Calculated properties

- tetragonal SrCu₂Te₂ [I4/mmm], uniaxial [100] strain of +2.4%, laterally clamped: rev-vdW-DF2 (remark: doubtful: the gap is so narrow that the bands may be crossed or inverted) calculated energy band gap 0.12 eV
- trigonal Se [P3₁21], +0.75% [11̄00] uniaxial strain: HSE06+D3 calculated energy band gap 2.12 eV [observed: unstrained Se (P3121): band gap 1.8 eV (298 K)]
- cubic HfIr₂In [Fm3̄m]: TM calculated energy band gap 0.00 eV
- orthorhombic HfZrO₄ [Pmn2₁]: DFT-HSE06 calculated energy band gap 4.66 eV
- monoclinic Be₂Ge₂P₃Sb [C2]: DFT-HSE06 calculated energy band gap 1.05 eV
- cubic Ba₂LaSbO₆ [Fm3̄m], constrained to the Ba₂YSbO₆ lattice: DFT-HSE06 calculated energy band gap 6.09 eV
- Ta3Mo [Cmmm]: MS-PBEl calculated energy band gap 0.00 eV
- BaZn [Cmcm]: r2SCAN+SOC calculated energy band gap 0.00 eV
- monoclinic YSbS₄ [P2/m]: r2SCANh calculated energy band gap 0.58 eV
- chalcopyrite ZnSnN₂, P = 2.5 GPa: DFT-HSE06 calculated energy band gap 1.28 eV
- monoclinic MgCuInS₃ [Cm]: DFT-r2SCAN calculated energy band gap 0.79 eV
- orthorhombic GeSi₉ [Imm2]: DFT-HSE06 calculated energy band gap 1.10 eV
- orthorhombic Cd₃ZnTe₂S₂ [Pmm2]: DFT-PBEsol calculated energy band gap 0.45 eV
- trigonal Ti₄S₅Te₃ [P3m1]: MS1 calculated energy band gap 0.00 eV
- Rb2SrCd2S4 [C2/m], +2% biaxial strain in the (001) plane, other dimensions held: DD-RSH-CAM calculated energy band gap 3.55 eV
- half-Heusler TiPtGe [F-43m]: DFT-HSE06 calculated energy band gap 1.64 eV
- orthorhombic Sr₂HfO₄ [Pbam], -3% biaxial strain parallel to (001): DFT-HSE06 calculated energy band gap 5.00 eV
- monoclinic Sc₂Ti₄O₁₁ [C2/m]: optPBE-vdW calculated energy band gap 2.51 eV
- rhombohedral Co₃IrSb₄Te₄ [R3]: ωB97X calculated energy band gap 4.75 eV
- cubic Ge₂SiN₄ [Fd3̄m], (111)-plane biaxial strain: +3%, cell clamped out of plane: TASK calculated energy band gap 2.39 eV
- GaAl4N5 [I4/m], at 8 GPa: DFT-PBEsol calculated energy band gap 3.54 eV
- monoclinic HfTiSe₄ [C2/c]: DFT (LDA) calculated energy band gap 0.00 eV
- trigonal Sr₃SSe₂ [P3̄m1]: rSCAN calculated energy band gap 2.68 eV
- rhombohedral Ge₆SiC [R3m], +0.5% [0001] uniaxial strain: HISS calculated energy band gap 0.00 eV
- 4H-SiC, -1% biaxial strain parallel to (112̄0): mTASK calculated energy band gap 2.96 eV [observed: unstrained SiC (4H, P63mc): band gap 3.26 eV (300 K)]
- monoclinic AgInZrSe₃ [P2₁/m]: r2SCAN0 calculated energy band gap 1.88 eV
- trigonal Sc₃YAl₈ [P3m1]: OFR2 calculated energy band gap 0.00 eV
- tetragonal SrMgAg [P4/nmm], constrained to the SrMgZn lattice: DFT-HSE06 calculated energy band gap 0.00 eV
- tetragonal RbNaMg₂As₂ [P4mm]: DFT-HSE06 calculated energy band gap 1.49 eV
- rhombohedral CaCu₄Bi₂ [R3̄m]: SOGGA calculated energy band gap 0.00 eV
- super-Cmcm InSb, uniaxial [100] strain of +2.4%, laterally clamped: AM05 calculated energy band gap 0.00 eV [observed: unstrained InSb (zincblende, F-43m): band gap 0.17 eV (300 K)]
- rhombohedral BaIr₂Co [R3m]: DFT-r2SCAN calculated energy band gap 0.00 eV